FeWO4Cl (space group P4/nmm) by r2SCAN+U+rVV10 shifted to the HSE06 gap => onset of direct absorption at 1 per μm 3.67 eV, theoretical onset above band gap 0.05 eV, onset of direct absorption at 10 per μm 3.87 eV, direct absorption at 589 nm 0.00 per μm, efficiency of an ideal solar cell 0.5 μm thick by direct absorption 0.7 %
AgCLa2Ru (space group No. 123) by DFT-r2SCAN => states at the Fermi level per eV per atom of its element (La 5d) 0.59, states at the Fermi level per eV per atom of its element (La 4f) 0.058, states at the Fermi level per eV per atom of its element (Ru 4d) 0.49, states at the Fermi level per eV per atom of its element (Ag 4d) 0.048, states at the Fermi level per eV per atom of its element (C 2p) 0.17
Sr2FeRhO6 (space group Fm-3m) by DFT-HSE06 => theoretical gap of one spin 3.14 eV
F7SrTa (space group No. 11) by DFT-r2SCAN => mean Bader basin volume (Sr) 16.3 Å³, mean Bader basin volume (Ta) 8.6 Å³, mean Bader basin volume (F) 13.3 Å³